Simulation summary

compound, symmetry, theory, remark, excess enthalpy over a mechanical mixture of I-42m In4PAsSb2 and I-42m Al4PAsSb2 [meV atom⁻¹]
ordered Al0.25In0.75P0.25As0.25Sb0.5, #8, DFT-HSE06, doubtful: it includes the strain energy of another functional's geometry, 1.716
ordered Al0.5In0.5P0.25As0.25Sb0.5, #42, DFT-HSE06, doubtful: it includes the strain energy of another functional's geometry, 10.47